Simulation summary

PBEsol ΔSCF on r2SCAN+rVV10 geometries predicts that a surface O atom (bonded to H and Si, and to Mg of the adsorbate; level with the adsorbate-free surface's top heavy atom) beside the adsorbed product of the step O-Mg(C5H5)* + H2O → O-Mg(OH)* + CpH (earlier: MgCp2 binds at O-H and loses Cp as CpH) on hydroxylated α-cristobalite SiO2(101) (single silanols, 4.9 OH/nm²) (at a coverage of 0.61/nm²) (remark: its lab check passed, but had no case like this; the product may have lower forms) has a core-level O 1s binding energy (from the vacuum level of the adsorbate-free surface, calibrated to one measured line) of 539.86 eV and a core-level O 1s binding-energy shift (relative to the substrate's own line) of 1.91 eV.